TiMnGa₂ (P4/mmm) was studied in r2SCAN meta-GGA, where its 4p-projected electron count per Ga site in the occupied bands equals 2.5 and its barycentre of the filled part of the Ga 4p band referenced to the Fermi energy equals -3.61 eV.
Sr₃Sc₂Bi₄ (C2/m) was studied in r2SCAN+rVV10, where its interband ε2 averaged over 800–2500 nm equals 5.9.
V₂WRu (P4/mmm) was studied in r2SCAN meta-GGA, where its atomic volume equals 13.9 Å³/atom.
LiCe₂Ir₄Si₃ (P4̄m2) was studied in r2SCAN meta-GGA, where its magnetic moment equals 0.19 μB/atom.
Within r2SCAN+rVV10, KAg2CuTe2 (C2/m) is found to have a calculated band gap of 0.45 eV.
Within HSE06 hybrid DFT, CdGaWO₅ (C2/c) is found to have a calculated lowest direct bandgap of 1.65 eV.
Zr₃Cu₄Ge₂ (P6̄2m) was studied in r2SCAN meta-GGA, where its imaginary part of the interband dielectric function at 3 eV equals 13 and its imaginary part of the interband dielectric function at 5 eV equals 11.
Ba2CuAgAs2 (P-6m2) was studied in r2SCAN+rVV10, where its average Bader volume of Ba equals 26.6 Å^3, its average Bader volume of Cu equals 19.3 Å^3, its average Bader volume of Ag equals 23.2 Å^3 and its average Bader volume of As equals 30.5 Å^3.